DFT results

V₂CrB₆ [P6/mmm] | rSCAN | N(E) within ~0.2 eV of E_F 0.370 states/eV per atom | spin polarization around the Fermi energy -2.87 % | maximum local spin moment 2.108 μB
Co₂ScO₆ [P3̄1m], cell parameters taken from Co₂BiO₆ | r²SCAN-L | N(E) within ~0.2 eV of E_F 0.615 states/eV per atom | spin polarization around the Fermi energy -99.73 % | maximum local spin moment 0.741 μB
Y₄SnPTe₂ [P2/m] | DFT-PBEsol | N(E) within ~0.2 eV of E_F 0.332 states/eV per atom
TiNi6Al [Pmm2], on the lattice of TiCu6Al | DFT (r2SCAN) | N(E) within ~0.2 eV of E_F 0.978 states/eV per atom
Rh2NiAl4 [R-3m] | DFT (r2SCAN) | N(E) within ~0.2 eV of E_F 0.278 states/eV per atom | Hill shear modulus 81.92 GPa | Hill-averaged Young's modulus 211.1 GPa | elastic constant C11 288.9 GPa | elastic constant C12 115.0 GPa | elastic constant C13 107.4 GPa
L10-ordered FeAu | DFT-PBEsol | N(E) within ~0.2 eV of E_F 0.936 states/eV per atom | Fermi-surface average of v_F 3.304 10⁵ m/s | spin polarization around the Fermi energy -72.10 % | Hill shear modulus 54.89 GPa | Hill-averaged Young's modulus 149.1 GPa | elastic constant C11 241.0 GPa
Co₂Pd₂Cu [I4mm] | DFT-PBEsol | N(E) within ~0.2 eV of E_F 0.820 states/eV per atom | spin polarization around the Fermi energy -53.20 % | maximum local spin moment 1.824 μB
ZrNi2Ge [P63/mmc], +2.4% biaxial strain in the (0001) plane | DFT (r2SCAN) | N(E) within ~0.2 eV of E_F 0.635 states/eV per atom | E_strain 17.45 meV atom⁻¹ | average of the two in-plane principal stresses (tension taken as positive) 8.033 GPa
FeCo4Cu3 [Pmmm], +3% biaxial strain in the (100) plane | PBEsol+SOC | N(E) within ~0.2 eV of E_F 0.991 states/eV per atom | maximum local spin moment 2.607 μB | highest atom-resolved orbital moment m_L in absolute value 0.095 μB
CoNi₂Sn₃ [P3̄m1], cell parameters taken from CoNi₂Al₃ | vdW-DF-cx+SOC | N(E) within ~0.2 eV of E_F 0.264 states/eV per atom
Co₂In₂Cu [R3m], cell parameters taken from Co₂Ag₂Cu | vdW-DF2 | N(E) within ~0.2 eV of E_F 1.022 states/eV per atom | spin polarization around the Fermi energy -42.30 % | maximum local spin moment 1.219 μB
Lu₅Se₄S [I4/mmm], biaxially strained by -1% in the (001) plane | hybrid DFT (HSE06) | N(E) within ~0.2 eV of E_F 0.284 states/eV per atom
SrAuAl2Ge [I4mm] | DFT (LDA) | N(E) within ~0.2 eV of E_F 0.258 states/eV per atom
Bi₃S₄ [R3̄m], biaxially strained by +0.8% in the (0001) plane | DFT (LDA) | N(E) within ~0.2 eV of E_F 0.364 states/eV per atom | E_strain 0.653 meV atom⁻¹ | average of the two in-plane principal stresses (tension taken as positive) 0.729 GPa
AgCu₃ [C2/m] | SCAN | N(E) within ~0.2 eV of E_F 0.282 states/eV per atom | Fermi-surface average of v_F 10.62 10⁵ m/s
V₅Al₂C₃ [R3̄m], +3% shear, axes [11̄00] and [112̄0] | DFT (r2SCAN) | N(E) within ~0.2 eV of E_F 0.500 states/eV per atom | E_strain 4.802 meV atom⁻¹ | tangential stress 4.526 GPa
NbNiSi [Imma] | DFT (r2SCAN) | N(E) within ~0.2 eV of E_F 0.640 states/eV per atom | relative energy E_rel (reference: Pnma structure) 71.09 meV atom⁻¹
VReFe4 [F-43m], +1% biaxial strain in the (001) plane | DFT (r2SCAN) (remark: doubtful) | N(E) within ~0.2 eV of E_F 0.928 states/eV per atom | spin polarization around the Fermi energy -4.71 % | maximum local spin moment 2.689 μB | orbital moment of the most magnetic element 0.059 μB | E_strain 2.573 meV atom⁻¹ | average of the two in-plane principal stresses (tension taken as positive) 3.333 GPa
ScNbRuIn [P4mm] | DFT (LDA) | N(E) within ~0.2 eV of E_F 0.829 states/eV per atom | Fermi-surface average of v_F 2.261 10⁵ m/s
HfZn3Ga3 [R-3m], -0.5% biaxial strain in the (0001) plane | r²SCAN+SOC | N(E) within ~0.2 eV of E_F 0.250 states/eV per atom | E_strain 0.640 meV atom⁻¹ | average of the two in-plane principal stresses (tension taken as positive) -1.187 GPa
Pd₂Pt₂Al [I4/mmm] | DFT (r2SCAN) | N(E) within ~0.2 eV of E_F 0.903 states/eV per atom
Ni₂CuTi₅ [Imm2], cell parameters taken from Ni₂CuAl₅ | HSE03 | N(E) within ~0.2 eV of E_F 0.802 states/eV per atom
FeCo₂Pb [Fm3̄m] | r²SCAN+SOC | N(E) within ~0.2 eV of E_F 0.179 states/eV per atom | maximum local spin moment 3.161 μB | highest atom-resolved orbital moment m_L in absolute value 0.063 μB
Ba₄In [I4/m] | DFT-PBEsol | N(E) within ~0.2 eV of E_F 1.038 states/eV per atom | Hill shear modulus 7.99 GPa | Hill-averaged Young's modulus 19.60 GPa | elastic constant C11 16.95 GPa | elastic constant C12 7.72 GPa | elastic constant C13 8.15 GPa
GaAlNBi [Pmn2₁] | DFT (LDA) | N(E) within ~0.2 eV of E_F 0.303 states/eV per atom
WAl₅ [R32] | TM | N(E) within ~0.2 eV of E_F 0.262 states/eV per atom
Zr₄N [Pm3̄m] | LDA (VWN) | N(E) within ~0.2 eV of E_F 0.832 states/eV per atom
rutile-type palladium(II) fluoride | mTASK (remark: doubtful: a missing or small moment may come from starting with too little spin, or none) | N(E) within ~0.2 eV of E_F 0.811 states/eV per atom
CoNi₂Ga [P4/mmm] | r²SCAN+SOC | N(E) within ~0.2 eV of E_F 0.586 states/eV per atom | maximum local spin moment 1.776 μB | highest atom-resolved orbital moment m_L in absolute value 0.077 μB
Co₂AuCuSn₄ [P3̄m1] | r²SCAN+rVV10 | N(E) within ~0.2 eV of E_F 0.554 states/eV per atom
HfNi₂Si₂ [I4/mmm], +1% strain along [110], no Poisson relaxation | SG4 | N(E) within ~0.2 eV of E_F 0.523 states/eV per atom | E_strain 1.082 meV atom⁻¹ | tension-positive uniaxial stress 2.805 GPa
Nb₃CoNi₂Si₃ [P3m1], biaxially strained by +1% in the (0001) plane, cell otherwise fixed | LAK (remark: doubtful: the average over energy may be far from the value at the Fermi level itself, and can even change the other way) | N(E) within ~0.2 eV of E_F 0.470 states/eV per atom